Computed values

| crystal | symmetry | system | functional | remark | result |
|---|---|---|---|---|---|
| Ni2Ta2Ti2C | #119 | (101) surface | r2SCAN meta-GGA | on the Ta side of (101), N next to Ta and Ti, H to Ti | r²SCAN barrier height ΔE‡ for dissociating adsorbed NH3 0.38 eV; TS energy for NH3 bond scission calculated with the r2SCAN meta-GGA -0.85 eV |
| Ti4O5 | #87 | (001) surface | r2SCAN meta-GGA | on (001), next to Ti | r²SCAN barrier height ΔE‡ for dissociating adsorbed NH3 1.34 eV; r2SCAN NH3(g) dissociative chemisorption barrier 0.53 eV; r²SCAN co-adsorption energy of adjacent NH3 fragments -0.82 eV; TS energy for NH3 bond scission calculated with the r2SCAN meta-GGA 0.527 eV |
| KMg2Cd2As3 | R-3m | (0001) surface | r2SCAN meta-GGA | on (0001), N next to K, H to As and K | r²SCAN barrier height ΔE‡ for dissociating adsorbed NH3 1.83 eV; r2SCAN NH3(g) dissociative chemisorption barrier 1.21 eV; TS energy for NH3 bond scission calculated with the r2SCAN meta-GGA 1.206 eV |
| Ti8C4O3 | R-3m | (01-12) surface | r2SCAN meta-GGA | on the Ti4C2O side of (01−12), next to Ti | r²SCAN barrier height ΔE‡ for dissociating adsorbed NH3 0.65 eV; TS energy for NH3 bond scission calculated with the r2SCAN meta-GGA -0.141 eV; r²SCAN co-adsorption energy of adjacent NH3 fragments -2.09 eV |
| InCdZr2 | #65 | (201) surface | r2SCAN meta-GGA | on (201), next to Zr | r²SCAN barrier height ΔE‡ for dissociating adsorbed NH3 1.13 eV; TS energy for NH3 bond scission calculated with the r2SCAN meta-GGA -0.013 eV; r²SCAN co-adsorption energy of adjacent NH3 fragments -1.48 eV |
| AlAg2Sr2 | #43 | (111) surface | r2SCAN meta-GGA | on the SrAg side of (111), N next to Sr, H to Ag and Sr | r²SCAN barrier height ΔE‡ for dissociating adsorbed NH3 0.73 eV; r²SCAN co-adsorption energy of adjacent NH3 fragments -1.60 eV; TS energy for NH3 bond scission calculated with the r2SCAN meta-GGA -0.043 eV |
| Pr4SbTe3 | I4/mmm | (100) surface | r2SCAN meta-GGA | on (100), N next to Pr, H to Pr and Sb | r²SCAN barrier height ΔE‡ for dissociating adsorbed NH3 1.74 eV; r2SCAN NH3(g) dissociative chemisorption barrier 0.85 eV; TS energy for NH3 bond scission calculated with the r2SCAN meta-GGA 0.855 eV |
| NbHfC2 | #166 | (10-14) surface | r2SCAN meta-GGA | on (10−14), N next to Hf, H to C and Hf | r²SCAN barrier height ΔE‡ for dissociating adsorbed NH3 0.95 eV; r2SCAN NH3(g) dissociative chemisorption barrier 0.04 eV; TS energy for NH3 bond scission calculated with the r2SCAN meta-GGA 0.037 eV |
| GdHg5 | Cmmm | (010) surface | r2SCAN meta-GGA | on (010), next to Hg | r²SCAN barrier height ΔE‡ for dissociating adsorbed NH3 2.18 eV; r2SCAN NH3(g) dissociative chemisorption barrier 1.96 eV; TS energy for NH3 bond scission calculated with the r2SCAN meta-GGA 1.961 eV |
| L12 Mn3Sb | - | (111) surface | r2SCAN meta-GGA | on (111), next to Mn | r²SCAN barrier height ΔE‡ for dissociating adsorbed NH3 1.06 eV; r2SCAN NH3(g) dissociative chemisorption barrier 0.51 eV; r²SCAN co-adsorption energy of adjacent NH3 fragments -1.46 eV; TS energy for NH3 bond scission calculated with the r2SCAN meta-GGA 0.508 eV |
| ZrHfO | #14 | (011) surface | r2SCAN meta-GGA | on (011), next to Hf | r²SCAN barrier height ΔE‡ for dissociating adsorbed NH3 0.62 eV; TS energy for NH3 bond scission calculated with the r2SCAN meta-GGA -0.511 eV |
| ZrY2N3 | #139 | (001) surface | r2SCAN meta-GGA | on (001), N next to Y, H to N and Y | r²SCAN barrier height ΔE‡ for dissociating adsorbed NH3 0.64 eV; TS energy for NH3 bond scission calculated with the r2SCAN meta-GGA -0.136 eV |
| Nd5Se2S2 | R-3m | (0001) surface | r2SCAN meta-GGA | on (0001), next to Nd | r²SCAN barrier height ΔE‡ for dissociating adsorbed NH3 0.72 eV; r²SCAN co-adsorption energy of adjacent NH3 fragments -2.46 eV; TS energy for NH3 bond scission calculated with the r2SCAN meta-GGA -0.231 eV |
| Sc4As3S | #65 | (010) surface | r2SCAN meta-GGA | on the Sc2AsS side of (010), N next to Sc, H to As | r²SCAN barrier height ΔE‡ for dissociating adsorbed NH3 1.61 eV; r2SCAN NH3(g) dissociative chemisorption barrier 0.64 eV; TS energy for NH3 bond scission calculated with the r2SCAN meta-GGA 0.64 eV |
| ZnCeSbO | #129 | (102) surface | r2SCAN meta-GGA | on (102), N next to Ce, H to O | r²SCAN barrier height ΔE‡ for dissociating adsorbed NH3 1.01 eV; r2SCAN NH3(g) dissociative chemisorption barrier 0.23 eV; r²SCAN co-adsorption energy of adjacent NH3 fragments 0.12 eV; TS energy for NH3 bond scission calculated with the r2SCAN meta-GGA 0.234 eV |
| Ga6Mn2Hf3 | #59 | (011) surface | r2SCAN meta-GGA | on the Mn side of (011), next to Mn | r²SCAN barrier height ΔE‡ for dissociating adsorbed NH3 1.00 eV; r²SCAN co-adsorption energy of adjacent NH3 fragments -2.02 eV; TS energy for NH3 bond scission calculated with the r2SCAN meta-GGA -0.352 eV |
| Sr3Ni6As4P2 | Immm | (011) surface | r2SCAN meta-GGA | on (011), N next to Sr, H to P and Sr | r²SCAN barrier height ΔE‡ for dissociating adsorbed NH3 1.26 eV; r2SCAN NH3(g) dissociative chemisorption barrier 0.51 eV; TS energy for NH3 bond scission calculated with the r2SCAN meta-GGA 0.508 eV |